First-principles data

titanium niobium molybdenum nitride (TiNbMo₂N₄) (P-6m2, #187), (11-20) face, d_slab = 7.1 Å / vdW-DF-cx / work function 3.6 eV
disilicon carbide(110) surface (I4₁/amd, #141), d_slab = 5.7 Å / HSE03 / work function 5.1 eV
indium tin selenide (InSnSe₃) (P-1, #2), (001) face, d_slab = 14.4 Å / PBEsol / work function 5.1 eV
intermetallic Ta₈Pt(100) surface (I4/mmm, #139), d_slab = 9.6 Å / HSE06 / work function 3.8 eV
ytterbium iron germanide (YbFe₄Ge₂) (P4₂/mnm, #136), (100) face, d_slab = 7.1 Å / PBEsol+SOC / work function 4.5 eV
barium cobalt nickel phosphide (BaCoNiP₂), (100)-oriented slab, ~8 Å thick, outermost Ba replaced by Ca / HSE06 / work function 4.2 eV
intermetallic TaCuZn₂(110) surface (P4mm, #99), d_slab = 7.9 Å / mBEEF / work function 4.4 eV
intermetallic Ir₂CoZn(11-20) surface (R3m, #160), d_slab = 8.1 Å / HSE06 / work function 4.3 eV
zirconium tantalum selenide (Zr₃TaSe₈), neutral selenium vacancy defect (site 3 of 4) in a sheet, 36-atom supercell / PBEsol (remark: doubtful) / work function 5.1 eV
Al₂MgPdPt₂Zr₃(010) surface (Amm2, #38), d_slab = 18.6 Å / r2SCAN / work function 3.9 eV
LaNiAs2 (P4/nmm), (100) surface, 5.9 Å film / r2SCAN / work function 3.7 eV
intermetallic LaYNiCu(110) surface (Amm2, #38), d_slab = 8.5 Å / r2SCAN+rVV10 / work function 2.6 eV
Zr4C3P (R-3m), (11-20) surface, 5.1 Å film / PBEsol / work function 3.7 eV
intermetallic Co₂Pd₆Ni(100) surface (Fmmm, #69), d_slab = 5.7 Å / PBEsol / work function 5.0 eV
nickel germanide (Ni₅Ge) (C2/m, #12), (100) face, d_slab = 11.0 Å / PBEsol / work function 4.6 eV
SrAg3Ga (I4mm), (100) surface, 4.7 Å film / HISS / work function 3.4 eV
intermetallic PuRh₃(111) surface (Pm-3m, #221), d_slab = 9.1 Å / HISS / work function 3.9 eV
intermetallic Ti₃TaCoAl₅(110) surface (P4mm, #99), d_slab = 7.9 Å / r2SCAN / work function 4.2 eV
V2MoCr (Fm-3m), (110) surface, 8.4 Å film / MS0 / work function 4.6 eV
intermetallic Nb₂RuAl₃(10-10) surface (P6₃/mmc, #194), d_slab = 13.4 Å / PBEsol / work function 4.1 eV
Ga2PSb, (010) film, about 7 Å thick ({11-20} on the underlying hexagonal axes), with Al for the outermost Ga / MGGAC / work function 4.6 eV
Sc5Ru4In (P4/mmm), (110) surface, 9.1 Å film / LDA / work function 3.9 eV
Hf₃S₄Se₆Zr₂, bismuth incorporated on the hafnium sublattice (next to 6 Se) in a sheet, 1 in every 6 substituted / r2SCAN+rVV10 / work function 6.3 eV
intermetallic NbRuCo, (11-20)-oriented slab, approximately 8 Å thick / PBEsol / work function 4.7 eV
intermetallic FeRh₂Al₃(110) surface (P4/mmm, #123), d_slab = 6.2 Å / r2SCAN / work function 4.8 eV
AsB₃N₂(100) surface (I-4m2, #119), d_slab = 8.5 Å / HLE16 (remark: doubtful) / work function 5.1 eV
Ti3CoSi2 (Pnnm), (001) surface, 11.2 Å film / AM05 / work function 3.6 eV
intermetallic Sr₂AgBi(110) surface (Fm-3m, #225), d_slab = 8.4 Å / optB86b-vdW / work function 3.2 eV
Zr4FeAg, (110) film, about 9 Å thick, with Hf for the outermost Zr / vdW-DF-cx / work function 2.8 eV
tungsten aluminum oxide (WAlO₄) (Cmmm, #65), (100) face, d_slab = 12.7 Å / r2SCAN / work function 7.2 eV
Cr₂SbTe₆(11-20) surface (P-31m, #162), d_slab = 3.5 Å / PBEsol (remark: not the ground state) / work function 4.6 eV
strontium copper germanide (SrCuGe) (P-6m2, #187), (11-20) face, d_slab = 6.2 Å / r2SCAN+D3(BJ)+SOC / work function 3.1 eV